## N on Si's site with added H near the interface of SiO2 on Si0.75Ge0.25(001) strained to Si, 2.4 Å into the Si0.75Ge0.25 from interface 1
HISS results
remark: one site in one model; includes a wider rearrangement of the stack; not checked against measurements
E_pass (vs. H₂ molecules, EF at Si₀.₇₅Ge₀.₂₅ midgap, exothermic if negative): -0.15 eV

## oxygen vacancy with added hydrogen near the interface between Si₄O₅N₂ and (001) silicon, 0.6 angstroms inside the Si₄O₅N₂ (amorphous) from interface 1
HISS results
remark: one site in one model; not checked against measurements
ΔE_rxn for passivation (ref. molecular H₂, EF at Si midgap, neg. = exothermic): -1.04 eV

## H-decorated N_Si near the (001) Si–Si₃N₄ interface, d_int = 4.3 Å (in Si, from interface #1)
r²SCAN results
remark: one site in one model; the passivant doesn't stay bonded at the defect; not checked against measurements
ΔE_rxn for passivation (ref. molecular H₂, EF at Si midgap, neg. = exothermic): -0.27 eV

## W replacing Ga, with added H, close to the interface of the a-SiO₂/a-InGaZnO₄ heterostructure, model no. 2, 6.8 angstroms inside the InGaZnO₄ (amorphous) from interface 1
r²SCAN results
remark: one site in one model; includes a wider rearrangement of the stack; an unsure charge correction; not checked against measurements
defect passivation energy, H₂ molecule reference, mid-gap Fermi level of amorphous InGaZnO₄ (negative = energy released): -1.36 eV

## N vacancy decorated with 2 H atoms in the interfacial region of Si₃N₄ on the polar faces of Al₀.₂₅Ga₀.₇₅N, in Al₀.₂₅Ga₀.₇₅N, 1.4 Å from the metal-polar Al₀.₂₅Ga₀.₇₅N(0001)/Si₃N₄ interface (no. 1)
HISS results
remark: one site in one model; the passivant doesn't stay bonded at the defect; its depth differs with its charge; not checked against measurements
E_pass (vs. H₂ molecules, EF at Al₀.₂₅Ga₀.₇₅N midgap, exothermic if negative): -0.30 eV

## N on Si's site with added H near the interface of pseudomorphic Si0.75Ge0.25 on Si(001), distance from interface 1 into the Si₀.₇₅Ge₀.₂₅: 0.3 Å
HSE results
remark: one site in one model; the passivant doesn't stay bonded at the defect; not checked against measurements
E_pass (vs. H₂ molecules, EF at Si₀.₇₅Ge₀.₂₅ midgap, exothermic if negative): -0.34 eV

## W on Zn's site with added H near the interface of amorphous Al2O3 on amorphous InGaZn4O7, 6.9 Å into the amorphous InGaZn4O7 from interface 1
HSE results
remark: one site in one model; not checked against measurements
defect passivation energy, H₂ molecule reference, mid-gap Fermi level of amorphous InGaZn₄O₇ (negative = energy released): -0.88 eV

## H-decorated V_Ga near the As-terminated interface of Al₂O₃ on In₀.₅Ga₀.₅As(001), 5.4 Å deep in In₀.₅Ga₀.₅As, interface 1, top As-terminated In₀.₅Ga₀.₅As(001)/Al₂O₃ interface
HISS results
remark: one site in one model; the defect moves or rebonds away from this site; not checked against measurements
E_pass (vs. H₂ molecules, EF at In₀.₅Ga₀.₅As midgap, exothermic if negative): 0.09 eV

## regular Ge-Ge bond decorated with 2 H near the Ge(001)/nitrided GeO₂ interface, d_int = 1.1 Å (in Ge, from interface #2)
HSE results
remark: one site in one model; not checked against measurements
ΔE_rxn for passivation (ref. molecular H₂, EF at Ge midgap, neg. = exothermic): 0.58 eV

## O on C's site with added H near the interface of nitrided SiO2 on the polar faces of 4H-SiC, interface 1, nitrided SiO₂ against the Si face ((0001)) of 4H-SiC, 6.8 Å into the 4H-SiC
HSE results
remark: one site in one model; the passivant doesn't stay bonded at the defect; not checked against measurements
energy of the passivation reaction with atoms taken from or returned to H₂ molecules, for a Fermi level in the middle of the 4H-SiC band gap (negative when exothermic): 0.47 eV

## B on Si's site with added H near the interface of SiO2 on Si(001), 0.6 Å into the Si from interface 1
HISS results
remark: one site in one model; not checked against measurements
ΔE_rxn for passivation (ref. molecular H₂, EF at Si midgap, neg. = exothermic): -1.03 eV

## an N vacancy with added H near the interface of Si3N4 on the polar faces of GaN, 5.1 Å into the amorphous Si3N4 from interface 1, the Ga face, (0001), of GaN against Si3N4
HSE results
remark: one site in one model; includes a wider rearrangement of the stack; the passivant doesn't stay bonded at the defect; its rebonding leaves an atom further out short of a bond; its depth differs with its charge; not checked against measurements
E_pass (vs. H₂ molecules, EF at GaN midgap, exothermic if negative): -1.49 eV

## a Si dangling bond (backed by two Si and one O) with added H near the interface of Al-doped HfO2/SiO2 on Si(001), 0.6 Å into the Si from interface 1, the upper (001) face of Si against SiO2
HISS results
remark: one site in one model; a lower structure may be missing; the same calculation in HSE06 missed its lab check
ΔE_rxn for passivation (ref. molecular H₂, EF at Si midgap, neg. = exothermic): -1.45 eV

## Sn on Ga's site with added H near the interface of amorphous HfO2 on amorphous InGaZnO4, 1.2 Å into the amorphous InGaZnO4 from interface 1
HSE results
remark: one site in one model; includes a wider rearrangement of the stack; an unsure charge correction; not checked against measurements
defect passivation energy, H₂ molecule reference, mid-gap Fermi level of amorphous InGaZnO₄ (negative = energy released): -1.96 eV

## an O vacancy with added H near the interface of amorphous La2O3 on amorphous SiO2, 2.4 Å into the amorphous La2O3 from interface 1
HSE results
remark: one site in one model; a lower structure may be missing; the passivant doesn't stay bonded at the defect; an unsure charge correction; its depth differs with its charge; not checked against measurements
defect passivation energy, H₂ molecule reference, mid-gap Fermi level of amorphous La₂O₃ (negative = energy released): -1.23 eV

## O dangling bond (backed by one Si) with added H near the interface of amorphous SiO2 on monolayer MoS2, 0.5 angstroms inside the SiO₂ (amorphous) from interface 1
r²SCAN+rVV10 results
remark: one site in one model; a lower structure may be missing; the same calculation in HSE06 missed its lab check
passivation reaction energy (negative if exothermic) exchanging atoms with H₂ molecules at a Fermi level at mid-gap of monolayer MoS₂: -2.32 eV

## Al on Ga's site with added H near the interface of amorphous SiO2 on β-Ga2O3(-201), 2.5 Å from interface 1 on the β-Ga₂O₃ side
HISS results
remark: one site in one model; not checked against measurements
passivation reaction energy (negative if exothermic) exchanging atoms with H2 molecules (Fermi level at mid-gap of β-Ga2O3): -1.34 eV

## V_Ga + 2 H near the Al₂SiO₅/GaN(0001) interface, interface 1 (Al₂SiO₅ on Ga-polar GaN(0001)), 3.5 Å into the GaN
r²SCAN results
remark: one site in one model; the defect moves or rebonds away from this site; includes a wider rearrangement of the stack; not checked against measurements
E_pass (vs. H₂ molecules, EF at GaN midgap, exothermic if negative): -4.52 eV

## near-interfacial V_O defect containing 2 added H atoms, m-HfO₂(001) on a-SiO₂, 0.2 Å from interface 1, on the monoclinic HfO₂ side
HISS results
remark: one site in one model; the defect moves or rebonds away from this site; the passivant doesn't stay bonded at the defect; not checked against measurements
passivation reaction energy (negative if exothermic) exchanging atoms with H2 molecules (Fermi level at mid-gap of monoclinic HfO2): -0.18 eV